Calculated properties

isolated slab with 6 metal-atom layers built from bulk ferroelectric Pca21 Hf₀.₅Zr₀.₅O₂ in the (001) orientation, polar axis along c, alternating Hf/Zr layers, uptake of 2 H₂O per 26 Å² on each face, face polarity labels taken from the as-cut slab by r2SCAN+rVV10 (remark: not checked against measurements; the film left that phase as it relaxed, and what it became depends on the search) => mean bond length of O bound to 2 cations (at the polarization's positive face) 2.01 Å, mean Bader charge of O bound to 2 cations (at the polarization's positive face) -1.26 e, mean bond length of O bound to 4 cations (at the polarization's positive face) 2.18 Å, mean Bader charge of O bound to 4 cations (at the polarization's positive face) -1.36 e, mean bond length of OH bound to 1 cation (at the polarization's positive face) 2.10 Å, mean Bader charge of OH bound to 1 cation (at the polarization's positive face) -0.67 e
isolated slab with 8 metal-atom layers built from bulk ferroelectric Pca21 ZrO₂ in the (101) orientation, polar axis along c, under +1.5% biaxial strain, 1 OH⁻ adsorbed on the positive surface and 1 H⁺ on the negative surface per 38 Å² cell by r2SCAN+rVV10 (remark: not checked against measurements) => mean bond length of O bound to 2 cations (at the polarization's positive face) 1.99 Å, mean Bader charge of O bound to 2 cations (at the polarization's positive face) -1.23 e, mean bond length of O bound to 3 cations (at the polarization's positive face) 2.13 Å, mean Bader charge of O bound to 3 cations (at the polarization's positive face) -1.31 e, mean bond length of OH bound to 1 cation (at the polarization's positive face) 1.95 Å, mean Bader charge of OH bound to 1 cation (at the polarization's positive face) -0.63 e
isolated slab with 3 metal-atom layers built from bulk ferroelectric Pca21 HfO₂ in the (001) orientation, polar along c, 1×2 lateral cell, O²⁻ excess on the positive face and equal deficit on the negative face, each 1 per 52 Å² by r2SCAN+rVV10 (remark: not checked against measurements; it may have no barrier to the lower form; only metastable) => mean bond length of O bound to 2 cations (at the polarization's positive face) 1.97 Å, mean Bader charge of O bound to 2 cations (at the polarization's positive face) -1.23 e, mean bond length of O bound to 4 cations (at the polarization's positive face) 2.21 Å, mean Bader charge of O bound to 4 cations (at the polarization's positive face) -1.34 e